First-principles data

- Sc3ZrO6 in P21/m: r2SCAN meta-GGA cell parameter a 8.511 Å, unit-cell parameter b 3.114 Å, unit cell dimension c 8.734 Å, mass density 4.832 g/cm^3, mean nearest-neighbour (NN) spacing 2.105 Å, interaxial angle β in the conventional cell 107.0 degrees
- monoclinic Co2PtNi8 in C2/m, no. 12, (100) face, 12.3 Å thin film: BEEF-vdW net spin moment 0.84 μB/atom
- monoclinic NaH3Co2Mo2O10 in C2/m, no. 12, point defect N_O (next to 1 Mo), 1 out of 20: r2SCAN meta-GGA calculated ε(lowest unoccupied) − ε(highest occupied) 0.275 eV
- cubic Pt3Bi2Se2 in I213, no. 199, point defect Pd_Pt, 1 out of 12: HSE06 hybrid DFT (remark: doubtful: it includes the strain energy of another functional's geometry) substitution energy -0.18 eV
- Cr3Si-type Mo3Si, point defect Sb_Si, 1 out of 8: r2SCAN meta-GGA substitution energy 1.91 eV
- Sc4RhAu2Ag in R-3m, (11-20) surface, 4.7 Å film: HSE06 hybrid DFT mean density of states in a window of roughly ±0.2 eV centred on EF 0.653 states/eV per atom
- monoclinic Ba2LaHfO6 in C2/m, no. 12, point defect Zr_Hf, 1 out of 4: HSE06 hybrid DFT mean density of states in a window of roughly ±0.4 eV centred on EF 0.760 states/eV per atom
- Co5Si in P4/mmm, (101) surface, 9.9 Å film: rVV10 net spin moment 1.07 μB/atom